Calculated properties

With HISS, we obtain for Hf-site Pd in monoclinic hafnia (net spin 1 μB at charge -1 and 0 μB at charge -2, in a metastable form at charge -2) (remark: a lower electronic state was found; the host also self-traps holes; such values missed their lab check) an emission linewidth at 0 K for hole capture by the -2 charge state of 0.53 eV.
With HSE06 hybrid DFT, we obtain for interstitial As in bixbyite In2O3 [Ia-3] (charge +3) (remark: rough, as an atom is too loosely held to be harmonic) an on-site spring constant k_min of arsenic in the most compliant direction of 26.1 eV/Å², an on-site force constant of As along the intermediate principal axis of 26.1 eV/Å² and an on-site force constant of As along the stiffest direction of 30.7 eV/Å².
Calculations on the surface reaction cyclo[CH₂CH₂CHCHCH](ads) → CpH(ads) + H(ads) on Ru(10-11) with harmonic transition-state theory on rev-vdW-DF2 (remark: this method missed its lab check on barriers) yield a log10(kf/s⁻¹) at 200 °C of 12.7, a log10(kf/s⁻¹) at 300 °C of 12.9, a log10(kf/s⁻¹) at 400 °C of 12.9 and a log10 of the reverse rate coefficient in s⁻¹ per surface site at 300 °C, for unit coverages of the reacting species of 6.4.
Calculations on the reaction Si-H* + HfCl4 → Si-Cl* + HfHCl3 on 2×1-reconstructed Si(100) with both atoms of each dimer terminated by one H apiece (1.18 nm² cell) with rev-vdW-DF2//r2SCAN+rVV10 (remark: not checked against measurements) yield a reaction energy before product desorption, relative to the separated reactants of 0.52 eV, a reaction energy from the separated reactants to the separated products of 1.11 eV and an energy of desorption of the volatile product of 0.59 eV.
Calculations on the initial uptake of tris(dimethylamino)silane with no inhibitor on bare Ru(0001) versus amorphous SiO2 with 4.1 OH per nm² (precursor at 10 Pa) with transition-state theory on rev-vdW-DF2//r2SCAN+rVV10 (no better than guessing on published processes) (remark: this method missed its lab check on sticking probabilities; first steps on ideal surfaces, not a film's selectivity; one patch of a glass that a learned potential made; the slab has a lower form; this approach missed its lab check on selectivity; uptake on Ru(0001) may be too high) yield a log10 of the uptake selectivity for Ru(0001) over SiO₂ (ratio of rates) at 150 °C of 2.9, a log10 of the uptake selectivity for Ru(0001) over SiO₂ (ratio of rates) at 250 °C of 3.8 and a log10 of the uptake selectivity for Ru(0001) over SiO₂ (ratio of rates) at 350 °C of 4.4.
With r2SCAN meta-GGA, we obtain for wurtzite GaN alloyed with Sc at 33.3% of the cation sites ((0001) film at -3% biaxial strain, one quasi-random Ga32Sc16N48 cell) (remark: not checked against measurements) an open-circuit longitudinal sound velocity along the c axis of 7.74 km s⁻¹.
With transition-state theory on HSE06-D3(BJ)//r2SCAN+rVV10, we obtain for the reaction CHO2* + H* → HCOOH at a full inhibitor layer of HCOOH (bound by HCOOH + OH* → CHO2* + H2O; 4.5 per nm²) on amorphous Al₂O₃ film surface with an areal OH density of 7.2/nm² (1.11 nm² cell) (remark: r2SCAN+rVV10 missed its lab check on layers' densities and losses; one patch of a glass that a learned potential made; other bonds change too; the slab has a lower form) an activation energy of the forward reaction from the local Arrhenius slope at 250 °C of 1.06 eV, a log10 k_fwd (k_fwd in s⁻¹) at 250 °C of 3.2, a log10(k_rev/s⁻¹) at 250 °C of 12.2, an Ea for desorption of the gaseous product (Arrhenius, 250 °C) of 0.40 eV and a decadic logarithm of the rate constant for release of the gaseous product from the surface in s⁻¹ at 250 °C of 12.7.
With RPBE//rev-vdW-DF2, we obtain for Mo(N(CH3)2)4 adsorbed on Mo(110) precovered with 4.6 H per nm² (1.75 nm² cell) (remark: the same calculation in rev-vdW-DF2 missed its lab check on clean surfaces) an energy of adsorption (negative = exothermic) of -0.53 eV.
With PBE0-D3(BJ)//ωB97X-D3(BJ), we obtain for the CFI₂⁻ + I dissociation channel of electron attachment to an isolated CFI₃ molecule (remark: not checked against measurements) a 0 K thermochemical limit for the reaction of -0.62 eV.
With r2SCAN ΔSCF on r2SCAN+rVV10 geometries, we obtain for a Si atom (in C3H9Si; bonded to 3 C, and to O of the surface) of the adsorbed product of the step O-H* + SiMe3(NMe2) → O-SiMe3* + HNMe2 on hexagonal La₂O₃(0001) hydroxylated to 10.0 OH groups/nm² (coverage 0.83 per nm²) (remark: its lab check passed, but had no case like this; one of several forms of this termination; the surface is metastable, as it has a lower form; the product may have lower forms; a little less sure, as it converged slowly) a binding energy Eb of the silicon 2p3/2 level with respect to the vacuum level of the surface without adsorbates (calibrated to one measured line) of 104.51 eV.
Calculations on gaseous C4H2 (name: butadiyne) with r2SCAN-D4//ωB97X-D3(BJ) (remark: not checked against measurements; the ion is at best metastable) yield an anion VDE of 0.93 eV.
Calculations on a Zn atom (bonded to 5 O; to 4 O without the defect; 3.49 Å from the defect) at an O vacancy holding one H (charge -1; as H on metal; the missing O was bonded to 1 In and 2 Ga; nearest metals Ga at 1.7 Å, Ga at 1.8 Å, In at 2.5 Å, Ga at 3.4 Å and Zn at 3.4 Å) in a-InGaZnO₄ (cooling rate 270 K/ps) with r2SCAN meta-GGA (remark: not checked against measurements; a learned potential made the glass; metals trap two of the electrons, and in HSE06 such forms are almost never as stable as charge +1; includes a lasting rearrangement of the glass; without the cell's charged background, about 0.2 eV higher per unit of positive charge; with the core hole its sign may differ) yield an initial-state ΔBE(Zn 1s) vs. the Zn mean in the defect-free film of 0.33 eV and an initial-state contribution to the Zn 1s binding energy shift, referenced to the same atom with no defect present of 0.56 eV.
Calculations on the gas-phase dissociative ionization e⁻ + Cr(PF3)3 → Cr(PF3)2⁺ + PF3 + 2 e⁻ with r2SCAN-D4//ωB97X-D3(BJ) (remark: not checked against measurements; a ground state's spin is unsure) yield a 0 K thermochemical limit for the reaction of 7.09 eV.
With B2GP-PLYP-D3(BJ)//ωB97X-D3(BJ), we obtain for the process Ge(OAc)₂(g) + e⁻ → Ge(OAc)(g) + OAc⁺(g, rearranged) + 2e⁻ (remark: not checked against measurements) a 0 K thermochemical limit for the reaction of 11.78 eV.
Calculations on [Zn(C₅H₇O₂)(OH)(H₂O)₃] in water (octahedral, singlet, ligand bound by 2 carbonyl O; ligand, in any protonation state: acetylacetonate) with ωB97M-V/SMD//B3LYP-D4 with no outer waters yield an E_HOMO of -8.633 eV, an E_LUMO (possibly a diffuse state) of 0.561 eV, an implicit solvation energy of -138.1 kJ/mol and a μ of 8.27 D.
With RPBE, we obtain for a single Ir adatom at an Mg-substituted A-type step of Ir(111), with every second edge atom replaced by Mg (remark: the same calculation in r2SCAN+rVV10 missed its lab check on barriers; the adatom is metastable, as it's lower once it enters or rearranges the surface; the added element's arrangement is assumed) a terrace migration energy for hopping, upper terrace of 0.532 eV, an activation energy for adatom hopping along the foot of the step of 1.314 eV, an activation energy for hopping down over the step edge, starting at the upper edge of 0.954 eV, a ΔEES for the hopping mechanism, ETS(descent) − ETS(terrace) of 0.124 eV, a step-descent barrier by exchange, from the upper step edge of 0.247 eV and an EES (exchange), descent saddle relative to terrace saddle of -0.583 eV.